{"formula": "a free-standing (111) film of 6 cation layers cut from monoclinic (P21/c) ZrO2", "case": "bare, doped with 1 Ti for Zr per 49 Å² cell, dopants in the outermost cation layer", "xc": "r2SCAN+rVV10", "remark": "this method missed its lab check", "E_segr relative to Ti in the middle of the slab (negative means segregation is preferred) [eV per Ti]": -0.260}